First-principles data

| compound | space group | case | method | remark | 0–0 transition energy for hole capture starting from charge state 0 [eV] | Franck-Condon shift dFC for capture of a hole by a center of charge 0 [eV] | mean phonon energy of the q → q + 1 hole-capture transition with q = 0 [meV] | lower bound to the Huang-Rhys S factor for hole capture at a centre in charge state 0 | classical barrier ΔEb for non-radiative hole capture in the 0 charge state [eV] | emission linewidth at room temperature for hole capture by the 0 charge state [eV] |
|---|---|---|---|---|---|---|---|---|---|---|
| InAl3As4 | P-43m | interstitial B, an ordered alloy | r2SCAN with HSE06 band edges | a lower state may be missing; a charge may not be stable | 1.43 | 0.15 | 41 | 3.7 | 2.72 | 0.23 |